Crystal & Symmetry & Case & Theory & net magnetization [μB per atom] \\
\hline
La$_2$CoSnO$_6$ & No. 225 & under an applied pressure of 10 GPa & LDA & 0.0 \\